1. Na₂Si₂Se₅ (#63), V_Si⁰ (site 2 of 2), 36-atom cell, from the pure elements: GGA-PBEsol E_form 3.63 eV